First-principles data

Within r²SCAN+rVV10, EtSH adsorbed on amorphous SiO2 with 4.1 OH per nm² (molecularly adsorbed at 0.69 per nm²) (remark: one small patch, and a learned potential made the glass; the surface is metastable, as it has a lower form) is found to have a deformation energy of the surface of 0.07 eV, a deformation energy of the adsorbate of 0.01 eV, an interaction energy of the deformed adsorbate and surface of -0.82 eV and a nonlocal dispersion term of the adsorption energy of -0.28 eV.